Calculated properties

At the r2SCAN meta-GGA level, AgCd2InS4 (Cm) shows a magnetic moment of 0.0 μB per atom.
According to r2SCAN+rVV10, La3Bi7 (Cmmm) has a magnetic moment of 0.0 μB per atom.
According to r2SCAN meta-GGA, Sr3Ga2As4 (C2/c) has a magnetic moment of 0.0 μB per atom.
According to r2SCAN+U, ZrV2O4 (Cmmm) has a magnetic moment of 0.0 μB per atom.
According to DFT (PBEsol), ScRu2B3 (Cmcm) has a magnetic moment of 0.0 μB per atom.
At the r2SCAN+rVV10 level, Ag2HgSnTe4 (I-4) shows a magnetic moment of 0.0 μB per atom.
According to r2SCAN meta-GGA, Mg14SnBi (P-6m2) has a magnetic moment of 0.0 μB per atom.
At the r2SCAN+rVV10 level, Sm6BiO12 (R-3) (remark: 4f moments left out) shows a magnetic moment of 0.1 μB per atom.
At the r2SCAN+U level, MnSeO3 (Pnma) shows a magnetic moment of 0.0 μB per atom.
At the r2SCAN+rVV10 level, In2MoO6 (P42/mnm) shows a magnetic moment of 0.0 μB per atom.
At the r2SCAN meta-GGA level, tau-Hf2Co21B6 shows a magnetic moment of 0.9 μB per atom.
According to HSE06 hybrid DFT, hexagonal La2O2S (P-3m1) has a magnetic moment of 0.0 μB per atom.
At the r2SCAN+rVV10 level, K2ZrTe3 (P21/c) shows a magnetic moment of 0.0 μB per atom.
At the r2SCAN meta-GGA level, Sc5C (R-3m) (remark: the magnetic order is undecided) shows a magnetic moment of 0.4 μB per atom.
At the r2SCAN meta-GGA level, Hf5NiSb3 (P63/mcm) shows a magnetic moment of 0.0 μB per atom.
According to r2SCAN meta-GGA, Li3BN2 (P42/mnm) has a magnetic moment of 0.0 μB per atom.
According to r2SCAN meta-GGA, L12 MnPt3 (Pm-3m) has a magnetic moment of 1.1 μB per atom. In experiments on it, the saturation moment per atom is 1.03 μB (Cu3Au type, 77 K).
At the r2SCAN meta-GGA level, Y4InN3 (P63/mmc) shows a magnetic moment of 0.0 μB per atom.
At the r2SCAN meta-GGA level, Sm2RhCu (P21/m) (remark: 4f moments left out) shows a magnetic moment of 0.0 μB per atom.
At the HSE06 hybrid DFT level, AgCdO2 (P-1) shows a magnetic moment of 0.0 μB per atom.
At the r2SCAN meta-GGA level, Hf2Zr2C3 (C2/m) shows a magnetic moment of 0.0 μB per atom.
According to r2SCAN meta-GGA, Er3Pt2Si3 (Cmcm) (remark: 4f moments left out) has a magnetic moment of 0.0 μB per atom.
At the r2SCAN meta-GGA level, CuRh2Te4 (C2/m) shows a magnetic moment of 0.0 μB per atom.
According to r2SCAN+rVV10, Ho2S3 (R-3c) (remark: 4f moments left out) has a magnetic moment of 0.0 μB per atom.
At the HSE06 hybrid DFT level, LuInO3 (Ibca) shows a magnetic moment of 0.0 μB per atom.
At the HSE06 hybrid DFT level, TlBi2O6 (P42/mnm) shows a magnetic moment of 0.0 μB per atom.
At the r2SCAN meta-GGA level, β-Li3TaO4 shows a magnetic moment of 0.0 μB per atom.
At the r2SCAN+U level, Cu2CoO4 (Fd-3m) shows a magnetic moment of 0.1 μB per atom.
At the r2SCAN meta-GGA level, B32 NaTl shows a magnetic moment of 0.0 μB per atom.
According to r2SCAN meta-GGA, HfZrC (C2/m) has a magnetic moment of 0.0 μB per atom.
According to vdW-DF-cx, Y4P2Cl3 (P-3m1) has a magnetic moment of 0.0 μB per atom.
At the HSE06+D3 level, (CH3NH3)2ZnCl4 (Cmce) shows a magnetic moment of 0.0 μB per atom.